We ran r2SCAN+rVV10 on the reaction SiH3Cl(g) → SiH3* + Cl* (dissociative adsorption; SiH3 goes to the Si rest atom and Cl to the Si adatom) at an adatom and the nearest rest atom (bare Si and bare Si) on clean Si(111)-2×2 with adatoms (1.54 nm² cell) and found that its Si-Si distance at the transition state (a bond that the reaction forms) is 2.90 Å, its TS bond length of the new Cl-Si bond is 2.92 Å and its TS bond length of the scissile Si-Cl bond is 2.18 Å.